First-principles data

compound & space group & functional & theoretical min. direct gap [eV] \\
\hline
ZnAu3O4 & R-3m, rhombohedral & hybrid DFT (HSE06) & 1.93 \\